Calculated properties

Q: What does LDA give for K2NiF4-type dibarium stannate (+2% strain along [110], no Poisson relaxation)?
A: The calculated band gap E_g is 2.47 eV.